First-principles data

With r²SCAN+rVV10, we obtain for Cd2Hg2Se5Zn (I-4m2) an average Bader volume of Hg of 26.9 Å3, an average Bader volume of Cd of 22.0 Å3, an average Bader volume of Zn of 15.2 Å3 and an average Bader volume of Se of 32.1 Å3.
Calculations on Hf2InB (R-3m) with DFT-r2SCAN yield a DOS at EF with SOC of 0.43 per eV per atom.
With DFT-HSE06, we obtain for NPaPbS2 (P4/nmm) a calculated lowest direct bandgap of 1.28 eV, a calculated band-gap energy (incl. SOC) of 1.17 eV and a calculated lowest direct bandgap including spin-orbit interaction of 1.17 eV.
Calculations on C14H10N2 (P21/c) with r²SCAN+rVV10 yield a minimum hydrogen–nitrogen bond distance d_min of 1.01 Å, a minimum carbon–hydrogen bond distance d_min of 1.08 Å, a minimum carbon–nitrogen bond distance d_min of 1.38 Å and a nearest-neighbour spacing d(C–C) of 1.39 Å.
With DFT-r2SCAN, we obtain for RuTc (P-6m2) a V/N of 13.8 Å3/atom.
Calculations on AgBr5Np (C2/c) with r²SCAN+U yield a principal EFG component Vzz at the Ag site of -5.55 ×10²¹ V/m² and a ηQ(Ag) of 0.23.
Calculations on BaAu2Bi2 (P4/nmm) with r²SCAN+rVV10 yield a σ_abs/V for a small spherical nanoparticle in water at λ = 400–700 nm of 17 μm²/μm³ and a σ_abs/V for a small spherical nanoparticle in water at λ = 700–1350 nm of 5.9 μm²/μm³.
Calculations on CaRh2Sr2 (Immm) with DFT-r2SCAN yield a wavelength at the reflectance minimum of 480 nm and a reflectance at the dip of 42 %.
Calculations on GaMg2O6Pt (R3) with DFT-r2SCAN yield a platinum site moment of 0.26 μB.
Calculations on Cu2Li2O6Te (C2/m) with DFT-HSE06 yield a maximum absolute local magnetic moment on Cu (atomic-sphere integration) of 0.73 μB and a maximum absolute local magnetic moment on O (atomic-sphere integration) of 0.10 μB.
Calculations on Bi3Rh2 (P63/mmc) with DFT-r2SCAN yield an optical dielectric constant (real part, 633 nm) of -13 and an imaginary permittivity ε″ at 633 nm of 19.
With r²SCAN+U, we obtain for Cr4O7 (P-1) a magnetic moment of 0.91 μ_B/atom.
With r²SCAN+rVV10, we obtain for Ho2K3NdTe6 (C2/m) (remark: 4f levels left out) an energy above hull (E_hull) of 3 meV/atom, a theoretical density of 5.32 g/cm³ and a formation energy with SOC of -1.640 eV per atom.
With DFT-r2SCAN, we obtain for Ge2La3Zn3 (Cmcm) a 4s orbital population per Ge atom (occupied states) of 1.5, an occupied Ge 4s band center relative to the Fermi level of -8.40 eV, a 4p orbital population per Ge atom (occupied states) of 3.4 and an occupied Ge 4p band center relative to the Fermi level of -2.14 eV.
With DFT-r2SCAN, we obtain for Ba3Fe3N5 (P-1) an average Bader volume of Ba of 25.2 Å3, an average Bader volume of Fe of 11.1 Å3 and an average Bader volume of N of 15.5 Å3.
Calculations on double perovskite La2MnO6Zn with r²SCAN+U yield an elastic modulus c44 of 79.6 GPa, an elastic modulus c55 of 86.2 GPa, an elastic modulus c66 of 69.5 GPa, an elastic modulus c15 of -5.7 GPa, an elastic modulus c25 of 2.8 GPa and an elastic modulus c35 of 0.3 GPa.